Computed values

Task: estimate the HISS result for N on O's site in amorphous In-Ga-Zn oxide (In:Ga:Zn = 10:1:1) (at an O site originally bonded to In at 2.11 Å, In at 2.18 Å, In at 2.20 Å, In at 2.44 Å) (remark: a learned potential made the glass; not checked against measurements, and a related check on crystals missed; a single hole may be bound too weakly; one site in one model).
Answer: effective correlation energy U -0.26 eV

Task: estimate the B2GP-PLYP-D3(BJ)//ωB97X-D3(BJ) result for electron-impact ion-pair formation from gas-phase Ta(OH)2 yielding Ta(OH)⁺ and OH⁻ (remark: not checked against measurements; a ground state's spin is unsure; spin-contaminated).
Answer: 0 K thermochemical limit for the reaction 11.00 eV